Calculations on a rock-salt MgO supercell with 4 of its 16 Mg atoms replaced by Be (one quasi-random cell, (111) film at -1% biaxial strain, space group P1, pseudocubic axes a ≤ b ≤ c) with LDA (remark: the same calculation in r2SCAN+rVV10 missed its lab check; for one orientation of the dopants; r2SCAN+rVV10 missed a lab check of how strain shifts anatase's soft mode) yield a soft-mode fraction of the ionic dielectric constant along b of 0.15.

Calculations on PbZrO3 with the perovskite structure (stress-free, space group R3c, pseudocubic axes a ≤ b ≤ c) with PBEsol (remark: the same calculation in r2SCAN+rVV10 missed its lab check; the cell is polar, so this may be a frozen ferroelectric's response) yield a soft-mode fraction of the ionic dielectric constant along b of 0.15 and a ratio of the soft-mode dielectric strength to the ionic permittivity along c of 0.15.